DFT results

Within rev-vdW-DF2, Hf2ZrSn2Te10 (P-3m1) is found to have a formation energy from the elements of -0.53 eV per atom. Within SevenNet-l3i5 (machine-learned potential), AlPtYGe (#63) (remark: doubtful: it relaxed to a cell whose proportions differ from the given one's by over 8%) is found to have a formation energy from the elements of -1.05 eV per atom. Hg2MgS3 (#8) (atomic ordering with Cm symmetry) was studied in r2SCAN+D4, where its formation energy from the elements equals -0.72 eV per atom. Within MS1, C7H9N (#43) (remark: doubtful: it includes the strain energy of another functional's geometry) is found to have a formation energy from the elements of -0.14 eV per atom. Within HSE06+D3(BJ), V2TiReS8 (Amm2) (remark: doubtful: it includes the strain energy of another functional's geometry) is found to have a formation energy from the elements of -1.09 eV per atom. Within PET-MAD-S 1.6+D3(BJ) (machine-learned potential), C6H5FN2 (P-1) is found to have a formation energy from the elements of -0.18 eV per atom. Within DFT-HSE06, La2S2HF (#40) is found to have a formation energy from the elements of -2.55 eV per atom. Within MACE-MPA-0 (machine-learned potential), Cu5MgBaP2 (#123) is found to have a formation energy from the elements of -0.35 eV per atom. Within LAK, Mg2SnS4 (Fd-3m) is found to have a formation energy from the elements of -1.18 eV per atom. Within DFT-r2SCAN, VTaNb2Ge2 (#71) is found to have a formation energy from the elements of -0.46 eV per atom. Within DFT-r2SCAN, Ba2CuInO3S (P4/nmm) is found to have a formation energy from the elements of -2.08 eV per atom. Mo2ReSnS8 (Pm) was studied in DFT (LDA) (remark: doubtful: it includes the strain energy of another functional's geometry), where its formation energy from the elements equals -0.75 eV per atom.